First-principles data

## NaSb (P2$_{1}$/c, #14), neutral Na-on-Sb antisite defect ($\mathrm{Na_{Sb}}$) (site 2 of 2), Sb-rich limit, 32-atom supercell
PBEsol results
energy of formation: 1.10 eV

## Ba$_{2}$SrSi$_{6}$ (P$\bar{1}$, #2), neutral Sr vacancy ($\mathrm{V_{Sr}}$), 36-atom supercell, elemental reference states
MACE-MPA-0 (machine-learned potential) results
energy of formation: 2.24 eV

## Ga$_{2}$PAs (P3m1, #156), neutral Ga vacancy ($\mathrm{V_{Ga}}$) (site 5 of 6), 36-atom supercell, elemental reference states
PET-OMat-S (machine-learned potential) results
energy of formation: 3.99 eV

## Nb2WCN2 (P3m1), neutral C vacancy, 24-atom cell, from the pure elements
r2SCAN results
energy of formation: 3.45 eV

## InGa3As4 (Amm2), neutral As vacancy (next to 2 Ga and 2 In), 32-atom cell, from the pure elements
r2SCAN results
energy of formation: 2.46 eV

## Hg$_{2}$SeTe (R3m, #160), neutral Se vacancy ($\mathrm{V_{Se}}$), 28-atom supercell, elemental reference states
PET-MAD-S 1.6+D3(BJ) (machine-learned potential) results
energy of formation: 1.36 eV

## tetragonal SiS$_{2}$ (I$\bar{4}$2d, #122), neutral S-on-Si antisite defect ($\mathrm{S_{Si}}$), Si-rich limit, 24-atom supercell
revTPSS results
remark: doubtful: it includes the strain energy of another functional's geometry
energy of formation: 5.47 eV

## HfWN2 (P-6m2), neutral Hf vacancy, 36-atom cell, from the pure elements
MACE-MPA-0 (machine-learned potential) results
energy of formation: -0.05 eV

## MoIr (R$\bar{3}$m, #166), neutral Ir vacancy ($\mathrm{V_{Ir}}$), Ir-rich limit, 32-atom supercell
SevenNet-0 (machine-learned potential) results
energy of formation: 3.10 eV

## face-centered cubic Ru, neutral native Ru interstitial ($\mathrm{Ru_{i}}$), 27-atom supercell, elemental reference states
PBE results
remark: doubtful: it includes the strain energy of another functional's geometry
energy of formation: 10.53 eV

## CuPt-ordered InGaP2 (R3m), neutral P vacancy (next to 1 Ga and 3 In), 28-atom cell, from the pure elements
LDA results
remark: doubtful: it includes the strain energy of another functional's geometry
energy of formation: 2.38 eV

## Ga$_{4}$TeSe$_{3}$ (P3m1, #156), neutral Se vacancy ($\mathrm{V_{Se}}$) (site 2 of 3), 32-atom supercell, elemental reference states
PBE+D3(BJ) results
remark: doubtful
energy of formation: 3.08 eV

## Ti$_{2}$HfCN$_{2}$ (P3m1, #156), neutral Hf vacancy ($\mathrm{V_{Hf}}$), 24-atom supercell, elemental reference states
PBE results
energy of formation: 4.92 eV

## MoN (P6$_{3}$/mmc, #194), neutral N vacancy ($\mathrm{V_{N}}$), N-rich limit, 32-atom supercell
PBE results
energy of formation: 1.30 eV

## Y2Sc2InN5 (Cm), neutral Y vacancy (site 2 of 2), 30-atom cell, from the pure elements
PBEsol results
energy of formation: 8.98 eV

## Ga$_{3}$AlP$_{4}$ (P3m1, #156), neutral P vacancy ($\mathrm{V_{P}}$) (site 3 of 4), 32-atom supercell, elemental reference states
PBE results
energy of formation: 3.24 eV

## Ge$_{5}$S$_{2}$Te$_{3}$ (Cm, #8), neutral Te vacancy ($\mathrm{V_{Te}}$) (site 1 of 3), 30-atom supercell, elemental reference states
PET-OMat-S (machine-learned potential) results
energy of formation: 1.97 eV

## La2Y3LuO9 (Cm), neutral Y vacancy (site 2 of 3), 30-atom cell, from the pure elements
PBEsol results
remark: doubtful: it includes the strain energy of another functional's geometry
energy of formation: 12.84 eV

## ZrSi$_{5}$N$_{8}$ (I$\bar{4}$, #82), neutral N vacancy ($\mathrm{V_{N}}$) (next to 3 Si), 28-atom supercell, elemental reference states
PBE results
energy of formation: 4.57 eV

## D023 ZrAl3 (I4/mmm), neutral Al-on-Zr antisite, 40-atom cell, Al-rich
r2SCAN results
energy of formation: 0.98 eV

## GeSi$_{5}$C$_{6}$ (P3m1, #156), neutral C-on-Ge antisite defect ($\mathrm{C_{Ge}}$), 48-atom supercell, elemental reference states
PBE results
remark: doubtful: it includes the strain energy of another functional's geometry
energy of formation: 1.72 eV

## GeSi$_{2}$O$_{6}$ (C2, #5), neutral O vacancy ($\mathrm{V_{O}}$) (site 2 of 3), 36-atom supercell, elemental reference states
PBE results
energy of formation: 5.30 eV

## SnSi$_{7}$ (P$\bar{4}$m2, #115), neutral Sn-on-Si antisite defect ($\mathrm{Sn_{Si}}$) (site 2 of 4), Si-rich limit, 32-atom supercell
PBEsol results
remark: doubtful: it includes the strain energy of another functional's geometry
energy of formation: -0.19 eV

## AlB$_{2}$As$_{2}$P (P3m1, #156), neutral B-on-Al antisite defect ($\mathrm{B_{Al}}$) (site 2 of 2), 48-atom supercell, elemental reference states
PET-MAD-S 1.6 (machine-learned potential) results
energy of formation: 0.62 eV